Computed values

r2SCAN molecular dynamics predicts that one impact of a neutral 5 eV F atom on dimerized Si(100) (2×1) with a single F chemisorbed on every dimer atom (normal incidence, impact parameter 1.31 Å to Si (2.5 Å below the top) and 0.63 Å to another Si (3.9 Å below the top), slab at 0 K, depths below the host's highest atom, negative above it) (remark: one trajectory, not a mean) has an instantaneous projectile kinetic energy (t = 50.8 fs) of 7.01 eV, an instantaneous projectile kinetic energy (t = 58.3 fs) of 6.57 eV, an instantaneous projectile kinetic energy (t = 68.8 fs) of 4.69 eV, an instantaneous projectile kinetic energy (t = 87.8 fs) of 1.56 eV, an instantaneous projectile kinetic energy (t = 175.2 fs) of 0.69 eV and an instantaneous projectile kinetic energy (t = 259.2 fs) of 0.23 eV. B3LYP-D4/C-PCM gives the eighth transition state in the aqueous cleavage of the Si-N bond of Si(NH2)2F-N(SiH3)2 (a cluster model of silicon nitride) by water (helped by NH3) (3 further explicit waters, etchant at 1 mol/L, associative path; at this point: Si-N breaks) an interatomic distance r(Si-N) for the bond to the departing group of 2.504 angstrom and a magnitude of the imaginary wavenumber of 92 1/cm. r2SCAN+rVV10 gives a free-standing (101) film of 8 cation layers cut from polar orthorhombic (Pca21) ZrO2 (polar axis c, with 1 HF taken up on each face per 37 Å² cell) (remark: not checked against measurements; it may have no barrier to the lower form; only metastable) a cation interlayer distance d_1,2, counted from the positive polar face of 1.524 angstrom, a cation interlayer distance d_2,3, counted from the positive polar face of 1.964 angstrom, a cation interlayer distance d_3,4, counted from the positive polar face of 1.801 angstrom, a cation interlayer distance d_4,5, counted from the positive polar face of 1.860 angstrom, a cation interlayer distance d_5,6, counted from the positive polar face of 1.836 angstrom and a cation interlayer distance d_6,7, counted from the positive polar face of 1.940 angstrom. DFT-HSE06 gives a defect pair of a magnesium substitutional on aluminum and a magnesium substitutional on aluminum in θ-alumina (lowest-energy configuration for each charge state) (remark: the supercell may bias an open shell's anisotropy; not checked against measurements) a biaxial strain coefficient of the formation energy, (001) plane, tensile strain positive, charge state q = 0 of -256 meV/% and a formation energy change per unit tensile strain under [100] uniaxial stress, defect charge 0 of -53 meV/%. PBE0-D3(BJ)//ωB97X-D3(BJ) gives the reactant complex of the gas-phase protolysis AlF3 + CH3C(O)OH → Al(CH3C(O)O)F2 + HF (singlet) (remark: not checked against measurements) a ΔH(298 K) relative to separated reactants of -175.6 kJ/mol. optB88-vdW on rev-vdW-DF2 geometries gives an ordered monolayer of the alkene C20H40 (C-H* + R-CH=CH2 → C-CH2CH2R*, R = octadecyl) on diamond(111) with each outermost C atom bearing one H (2-molecule cell, 5.21 molecules/nm²) (remark: not checked against measurements) a ΔE_rxn per molecule (vs uncoated surface + gas, negative if favourable) of -2.45 eV. r2SCAN molecular dynamics predicts that one impact of a neutral 50 eV Ar atom on fluorinated m-HfO2(-111) slab with F coverage of 18.3 nm⁻² (incident along the normal, on a line that passes 1.88 Å from F 1.8 Å above the top and 1.18 Å from F 1.2 Å above the top, slab at 0 K) (remark: one trajectory, not a mean) has a final kinetic energy of the remaining atoms after 478 fs of 9.28 eV, a ΔE_pot at end of run (478 fs) of 16.17 eV and a heat carried away to the surrounding material via damping during the entire 478 fs simulation of 20.65 eV. DFT-r2SCAN predicts that an In atom (with a share of the trapped electrons; neighbours O at 2.16, 2.18, 2.25, 2.39 and 2.46 Å; nearest metal In at 2.81 Å; 3.01 Å from the defect) at interstitial H (charge -1; as a hydroxyl; nearest metals Ga at 2.4 Å, In at 2.5 Å, In at 2.6 Å, In at 2.6 Å and In at 2.9 Å) in amorphous In-Ga oxide (In:Ga = 2:1) (remark: a learned potential made the glass; it may ionize in a larger cell; metals trap two of the electrons, and in HSE06 such forms are almost never as stable as charge +1) has a change in s-orbital occupation in the atomic sphere relative to the same atom in the defect-free structure of 0.07. DFT-r2SCAN predicts that an O atom (bonded to 1 In and 3 Ga; 2.95 Å from the defect) at an O vacancy holding two H (charge +2; as one H on metal and a hydroxyl; the missing O was bonded to 3 Ga; nearest metals Ga at 1.9 Å, Ga at 2.0 Å, Ga at 2.4 Å, In at 3.3 Å and Ga at 3.3 Å) in In-Ga-O in the amorphous phase (In:Ga at. ratio 1:1) (remark: not checked against measurements; a learned potential made the glass; without the cell's charged background, about 0.2 eV higher per unit of positive charge; with the core hole its sign may differ) has an O 1s binding energy shift in the initial-state approximation, relative to the O mean in the pristine film of 0.20 eV and an initial-state ΔBE(O 1s) vs. the same atom without the defect of -0.21 eV. DFT-r2SCAN predicts that Cu on Mg's site in MgZn3Se4 (P-43m) (an ordered alloy) has a shortest Cu–Se bond length, q = +1 of 2.39 angstrom, a distance of the Cu atom from the lattice site, charge +1 of 0.09 angstrom, a shortest Cu–Se bond length, q = 0 of 2.42 angstrom, a distance of the Cu atom from the lattice site, charge 0 of 0.01 angstrom, a shortest Cu–Se bond length, q = -1 of 2.42 angstrom and a distance of the Cu atom from the lattice site, charge -1 of 0.01 angstrom. DFT-HSE06 predicts that a platinum substitutional on hafnium in ordered Hf0.5Zr0.5O2 (Pc) (polar orthorhombic phase, Hf and Zr in alternate (001) planes, charge +1, spin 1/2, about C1 symmetry, nucleus: O with 1 Pt at 1.97 Å and 2 Zr at 2.06 to 2.22 Å, 2.91 Å from the atom with the most spin) has a Np↑ − Np↓ in the atom's PAW sphere of 0.023 electrons. DFT-r2SCAN gives an O atom (bonded to 3 In and 1 Ga; 3.16 Å from the defect) at an O vacancy (charge 0; the missing O was bonded to 2 In and 2 Zn; nearest metals Zn at 1.4 Å, Zn at 1.5 Å, In at 2.4 Å, In at 2.6 Å and Zn at 3.6 Å) in a-In–Ga–Zn–O with cation ratio In:Ga:Zn = 3:1:1 (remark: such values missed their lab check; a learned potential made the glass) an oxygen-17 quadrupolar coupling C_Q of 4.17 MHz and a ηQ of 0.47. PBEsol ΔSCF on r2SCAN+rVV10 geometries gives a C atom (in C2H6AlO; bonded to 2 H, C and Al) of the adsorbed product of the step O-AlEt2* + H2O → O-AlEt(OH)* + C2H6 (earlier: AlEt3 monomer binds at O-H and loses Et as C2H6) on amorphous Ta2O5 with 4.7 OH per nm² (coverage 0.79 per nm²) (remark: not checked against measurements; one small patch, and a learned potential made the glass; the surface is metastable, as it has a lower form; the product may have lower forms) a carbon 1s core-electron binding energy shift (ΔCEBE) from C bonded to 2 H, C and Al in an isolated Al(C₂H₅)₃ molecule of -1.71 eV. DFT-r2SCAN predicts that a defect pair of a germanium substitutional on silicon and interstitial hydrogen in low quartz (silica) (lowest-energy configuration for each charge state) (remark: not checked against measurements) has a ΔV_rel (q = +1, EF = EV) of 1.3 Å³, a ΔV_rel (q = +1, EF = EC) of 16.2 Å³, a formation energy shift per percent of tensile biaxial (001) strain, q = +1, at EF = EV of 1 meV/%, a strain derivative of the defect formation energy for uniaxial stress along [100] (tensile strain positive), charge state +1, EF at the VBM, minimum over defect orientations of -18 meV/% and a max ∂E_form/∂ε for [100] uniaxial stress, tension positive, maximum taken over orientations, charge state q = +1, εF = VBM of 12 meV/%. PBEsol at r2SCAN's lattice predicts that a defect pair of a nitrogen substitutional on phosphorus and interstitial hydrogen in zinc blende indium phosphide (F-43m) (charge 0, C3v symmetry, local vibrational mode: the highest of 4, mainly a stretch of N-H) has an ω_harm (64-site cell, 1 k-point) of 3000 1/cm. PBE0-D3(BJ)/SMD//B3LYP-D4 with no outer waters gives the aqueous conversion of [Zr(C3H2O4)2(OH)(H2O)2]⁻ (pentagonal bipyramidal, singlet, ligand bound by 4 carboxyl O) to [Zr(C3H2O4)(C3H3O4)(OH)2]⁻ (octahedral, singlet, ligand bound by 4 carboxyl O, protonated at carboxyl O) (balanced by liquid water; ligand, in any protonation state: malonate) (remark: not checked against measurements) a standard free energy change ΔG° at 25 °C of 13.2 kJ/mol. HSE06 (partly with r2SCAN force constants) + T-matrix and Boltzmann transport gives a calcium substitutional on indium in bixbyite indium oxide (indium site of C2 point symmetry, charge q = +1, scattering from mobile carriers omitted, [defect] = 1 × 10²⁶ m⁻³) (remark: the same calculation in r2SCAN missed its lab check on dopants that give free carriers; the defect's scattering is probably a little low) a mean phonon-defect scattering rate at 0.5 THz (force-constant perturbation only) of 0.055 ns⁻¹, a mean phonon-defect scattering rate at 1 THz (force-constant perturbation only) of 0.88 ns⁻¹, a mean phonon-defect scattering rate at 1.5 THz (force-constant perturbation only) of 5.0 ns⁻¹, a mean phonon-defect scattering rate at 2 THz (force-constant perturbation only) of 20 ns⁻¹, a mean phonon-defect scattering rate at 3 THz (force-constant perturbation only) of 71 ns⁻¹ and a mean phonon-defect scattering rate at 4 THz (force-constant perturbation only) of 76 ns⁻¹. binary-encounter-Bethe (BEB) theory on G0W0 levels//ωB97X-D3(BJ) predicts that gaseous CdMe2 (name: dimethylcadmium) (remark: this method missed its lab check) has a total electron ionization (EI) cross-section maximum of 11.6 Å². PBEsol on HSE06 geometries predicts that a defect pair of an arsenic substitutional on silicon and a chlorine substitutional on carbon in 4H-silicon carbide (4H polytype, charge -1, spin 1/2, on the hexagonal site of C and the hexagonal site of Si, about C1 symmetry, nucleus: Si with 3 C at 1.83 to 1.84 Å and 1 Cl at 2.40 Å, with the most spin) has a Voronoi spin population of the atom of 0.215 electrons. r2SCAN + transition-state theory predicts that interstitial O in amorphous In-Ga-Zn-O with an In:Ga:Zn atomic ratio of 1:1:4 (avg. over sites) (remark: a learned potential made the glass; not checked against measurements; it may sooner change its charge at most sites; a lower hop is often missed) has a log10 of the O-O bond-switching rate per second to another O pair over the lowest barrier, charge 0, T = 100 °C of 0.1, a log10 of the O-O bond-switching rate per second to another O pair over the lowest barrier, charge 0, T = 250 °C of 3.9 and a log10 of the O-O bond-switching rate per second to another O pair over the lowest barrier, charge 0, T = 400 °C of 6.0. DFT-HSE06 predicts that an In vacancy near the interface of HfO2 on In-terminated InAs(001) (1.0 Å into the InAs from interface 2, the lower cation-terminated (001) face of InAs against HfO2, at a site bonded to 2 As + 2 O) (remark: one site in one model; one charge is only metastable; the defect moves or rebonds away from this site; includes a wider rearrangement of the stack; this method missed its lab check; includes rebonding) has a ΔQ between the relaxed geometries of charge states -1 and -2 of 30.1 amu^½ Å. rev-vdW-DF2 gives CHOH adsorbed on Ru(10-15) precovered with 1.8 PhEt per nm² (1.69 nm² cell, PhEt: ethylbenzene) (remark: this method missed its lab check on clean surfaces; the clean surface's cell may differ in width) a ΔΔE_ads vs. clean surface (positive = weaker binding) of 0.04 eV. B3LYP-D4/C-PCM predicts that the transition state in the aqueous cleavage of the Ge-Si bond of GeH2(OH)-SiH3 (a cluster model of SiGe) by HF2⁻ with NH4⁺ (3 further explicit waters, etchant at 1 mol/L, its parts already together, direct path with no adduct; at this point: Ge-F forms, Ge-Si breaks and H transfer) has an interatomic distance r(Ge-Si) for the bond to the departing group of 3.097 angstrom, a magnitude of the imaginary wavenumber of 100 1/cm, a germanium–fluorine separation along the forming bond of 1.852 angstrom and a bond angle between the attacking and departing groups of 165 degrees. binary-encounter-Bethe (BEB) theory on G0W0 levels//ωB97X-D3(BJ) gives gaseous RhF4 (name: rhodium tetrafluoride) (remark: not checked against measurements) a Maxwellian EII rate coefficient at kT_e = 2 eV of 3.1e-17 m³/s, a Maxwellian EII rate coefficient at kT_e = 3 eV of 4.9e-16 m³/s, a Maxwellian EII rate coefficient at kT_e = 5 eV of 5.4e-15 m³/s and a Maxwellian EII rate coefficient at kT_e = 10 eV of 4.1e-14 m³/s. G0W0@ωB97X-D3(BJ)//ωB97X-D3(BJ) gives gaseous In(MeCp)Me (name: methyl(methylcyclopentadienyl)indium) (remark: not checked against measurements) a BE of occupied level 1 (levels counted from the highest, degeneracies grouped) of 6.6 eV, a BE of occupied level 2 (levels counted from the highest, degeneracies grouped) of 8.0 eV, a BE of occupied level 3 (levels counted from the highest, degeneracies grouped) of 8.3 eV, a BE of occupied level 4 (levels counted from the highest, degeneracies grouped) of 8.6 eV, a BE of occupied level 5 (levels counted from the highest, degeneracies grouped) of 9.9 eV and a BE of occupied level 6 (levels counted from the highest, degeneracies grouped) of 10.9 eV. LAK on r2SCAN geometries gives an O atom (neighbours Ga at 1.85 Å (which has 4 O), Zn at 1.99 Å (4 O), Zn at 2.00 Å (4 O), In at 2.44 Å (5 O); 1.94 Å from the defect) at an O vacancy (charge +2; the missing O was bonded to 1 In and 2 Zn; nearest metals Zn at 2.0 Å, In at 2.2 Å, Zn at 2.4 Å, Ga at 2.7 Å and Ga at 2.7 Å) in InGaZnO4 with an amorphous structure (remark: such values missed their lab check; a learned potential made the glass) an oxygen-17 quadrupolar coupling C_Q of -1.36 MHz and a ηQ of 0.46. r2SCAN-D4/SMD//B3LYP-D4 predicts that HF-assisted aqueous peroxyacetic acid oxidation of Si-H in the Si(SiH3)(OH)2-H model cluster of silicon (microsolvated by 3 additional waters, 1 M etchant with its components preassociated, oxidation via a stepwise route) (remark: this method missed its lab check) has a reactant-complex free energy at 25 °C, referenced to the free reactants of 6.2 kJ/mol, a Gibbs free energy of the first transition state (Si-O bond formation and 3 H transfers) relative to the separated reactants at 25 °C of 47.6 kJ/mol, a ΔGIM relative to the sum of the isolated reactants (adduct intermediate, T = 25 °C) of 41.8 kJ/mol, a Gibbs energy of TS II relative to the separated reactants, H–O bond formation, Si–H bond cleavage, O–O bond cleavage and 4 H transfers, 25 °C of 49.0 kJ/mol and a relative free energy of the product complex (PC) at 25 °C, with the sum of the isolated reactants set to zero of -458.7 kJ/mol. HSE06 on r2SCAN+rVV10 geometries gives magnesium-doped HfO2 in the polar Pca2_1 phase, Mg on 6.25% of cation sites with compensating V_O on 3.12% of O sites (film orientation (111), biaxial strain +2%, one Hf30Mg2O62 SQS, switching path: uniform, via tetragonal) (remark: not checked against measurements; the tetragonal structure is distorted) a ferroelectric switching barrier of 33.4 meV per formula unit. r2SCAN on a learned potential's geometries predicts that a single H atom inserted into amorphous TaC (averaged over cells) (remark: a learned potential made the glass; too high, as those sites weren't relaxed in DFT) has a median of E_site − E_min over the other sites of 2.06 eV. optB88-vdW on rev-vdW-DF2 geometries gives an ordered monolayer of the alcohol C8H18O (R-OH → RO* + ½ H2, R = octyl) on bare Ag(111) (3.97 molecules per nm², 2 per cell) (remark: this kind of calculation missed its lab check; such changes were mostly too negative; noisy by about 0.05 eV) a ΔΦ of -0.79 eV. DFT-r2SCAN predicts that an O vacancy with added 2 H near the interface of amorphous Al2O3 on ZnO(11-20) (0.5 Å into the amorphous Al2O3 from interface 1) (remark: one site in one model; a lower structure may be missing; not checked against measurements) has a passivation energy referenced to molecular H2 (negative = exothermic, EF at mid-gap of ZnO) of -0.71 eV. HSE06 on r2SCAN geometries predicts that a Zn atom (bonded to 4 O; 3.19 Å from the defect) at an O vacancy (charge +2; the missing O was bonded to 2 In and 1 Zn; nearest metals In at 2.1 Å, Zn at 2.2 Å, In at 2.3 Å, Zn at 2.6 Å and Zn at 3.2 Å) in amorphous In-Zn oxide (In:Zn = 1:2) (remark: such values missed their lab check; a learned potential made the glass) has a QCC C_Q for Zn-67 of -22.9 MHz.